Simulation summary

Ti3Mo5(010) surface (space group C2/m), 4.5 Å thin film
functional: SevenNet-l3i5 (machine-learned potential)
surface energy per unit area: 2.07 J m-2

FrGaP (space group Immm), neutral Ga-on-P antisite, 30-atom cell, from the pure elements
functional: BEEF-vdW
remark: doubtful: it includes the strain energy of another functional's geometry
defect formation enthalpy ΔH_f: 1.62 eV

Au8Ga2Sb(110) surface (space group C2/m), 3.7 Å thin film
functional: DFT (PBEsol)
surface energy per unit area: 0.88 J m-2

Hf2Mo2C3(110) surface (space group C2/m), 9.0 Å thin film
functional: vdW-DF3-opt2
E_vac − E_F: 3.39 eV

ordered Rb0.5K0.5CuH2 (space group F-43m)
functional: AM05
atomic volume: 14.2 Å3/atom

fcc PuH2, La replacing Pu, sublattice concentration 1/8
functional: DFT (PBEsol)
remark: not the ground state; doubtful
substitutional energy: -0.53 eV

Mg2PbMnO6 (space group R3), In replacing Mg (site 1 of 2), sublattice concentration 1/8
functional: MS-PBEl
remark: doubtful: the moment doesn't fit the electron count, so bands are partly filled on this k-mesh
M_tot per cell: 11.19 Bohr magnetons
maximum atom-resolved spin moment: 2.713 Bohr magnetons

Rb2VCl3F (space group Immm)
functional: DFT (r2SCAN)
remark: not the ground state
magnetic moment: 0.43 μB per atom

NbCoTe2 (space group P3m1), isolated sheet, 1 monolayer
functional: rVV10
E_form: -0.26 eV per atom

Ba2OTe (space group P4/nmm), P replacing O, sublattice concentration 1/8
functional: hybrid DFT (HSE06)
theoretical largest E_g near the Fermi energy: 1.349 eV
theoretical energy gap between occupied and unoccupied states: 1.349 eV
M_tot per cell: 1 Bohr magnetons
maximum atom-resolved spin moment: 0.311 Bohr magnetons
experiment: undoped Ba2OTe (P4/nmm): optical gap 3.0 eV (approximate value)

FePd2Au (space group P4/mmm), (110) surface, 7.8 Å film
functional: DFT (r2SCAN)
E_vac − E_F: 4.77 eV

Mg2Pd2Ga3(001) surface (space group C2/m), 18.6 Å thin film
functional: MS-PBEl
theoretical E_g: 0.00 eV

CaRh2Ge2 (space group I4/mmm), (100) surface, 8.2 Å film
functional: DFT-LDA
mean density of states in a window of roughly ±0.2 eV centred on E_F: 0.437 states/eV per atom

NiSiO3 (space group C2/c)
functional: DFT (PBEsol)
polycrystalline shear modulus in the Voigt-Reuss-Hill approximation: 56.14 GPa
VRH-averaged elastic modulus E: 145.2 GPa
maximum atom-resolved spin moment: 1.625 Bohr magnetons
Poisson's ratio from the Hill-averaged bulk and shear moduli: 0.293
polycrystalline P-wave velocity: 6.730 km/s
transverse wave speed c_T in a polycrystalline solid: 3.643 km/s

Ti4AlSiC2 (space group P-6m2), neutral missing Ti atom (site 1 of 2), 32 atoms/cell
functional: vdW-DF-cx
mean density of states in a window of roughly ±0.4 eV centred on E_F: 0.442 states/eV per atom

Sr2PdCuAs2(11-20) surface (space group P-6m2), 8.4 Å thin film
functional: DFT (PBEsol)
mean density of states in a window of roughly ±0.2 eV centred on E_F: 0.560 states/eV per atom

Nb8AsP7 (space group Amm2)
functional: r²SCAN+SOC
mean density of states in a window of roughly ±0.4 eV centred on E_F: 0.240 states/eV per atom

Nb2Ru2CN (space group Imma)
functional: GAM
mean density of states in a window of roughly ±0.4 eV centred on E_F: 0.692 states/eV per atom

AcZnAsO(101) surface (space group P4/nmm), 3.8 Å thin film
functional: DFT (r2SCAN)
surface energy per unit area: 0.73 J m-2

Ta4AlC3 (space group P63/mmc), Ru substituting for Ta (6-fold site), 12.5% Ru
functional: MS2
mean density of states in a window of roughly ±0.4 eV centred on E_F: 0.358 states/eV per atom

ordered Zr0.8Ti0.2N (space group R-3m), Hf replacing Zr (site 2 of 2), dopant: Hf, 25%
functional: PBEsol+DMFT
largest local d moment surviving at long times in the paramagnet: 0.113 Bohr magnetons
largest equal-time local magnetic moment of any d shell: 1.423 Bohr magnetons

BaWFeP2(100) surface (space group I-4m2), 3.8 Å thin film
functional: vdW-DF2
E_vac − E_VBM: 4.50 eV

ordered In0.1Ga0.5Al0.4P0.6Sb0.4 (space group C2)
functional: DFT (PBEsol)
E_form: -0.25 eV per atom

Hf2Zr2MoC5 (space group R3m), neutral C vacancy (site 1 of 5), 30-atom cell
functional: DFT (PBEsol)
mean density of states in a window of roughly ±0.4 eV centred on E_F: 0.270 states/eV per atom

NiAs-type AlAs (space group P6_3/mmc)
functional: DFT-LDA
mean density of states in a window of roughly ±0.4 eV centred on E_F: 0.238 states/eV per atom

ordered Cd0.6Hg0.4S0.4Te0.6(010) surface (space group Cm), 8.8 Å thin film
functional: hybrid DFT (HSE06)
E_vac − E_VBM: 5.92 eV

Mo2Sn3Te10 (space group C2/m)
functional: DFT (PBEsol)
theoretical E_g: 0.00 eV

Ag2InGaTe4 (space group I-42m)
functional: DFT (r2SCAN)
lattice parameter along the a axis: 6.294 Å
c-axis length: 13.06 Å

K4BiSb3S4Se4 (space group Cm)
functional: PET-MAD-S 1.6 (machine-learned potential)
atomic volume: 29.4 Å3/atom

Cs2PdH4(100) surface (space group P4_2/mnm), 9.2 Å thin film
functional: DFT (PBEsol)
electron affinity χ: 1.38 eV

ordered In0.5Al0.5Bi (space group I-42d)
functional: PET-OMAD-S (machine-learned potential)
lowest zone-centre optic mode frequency (negative when imaginary): 29.11 cm⁻¹

Sr3Ir2Ga4 (space group C2/m)
functional: hybrid DFT (HSE06)
mean density of states in a window of roughly ±0.2 eV centred on E_F: 0.480 states/eV per atom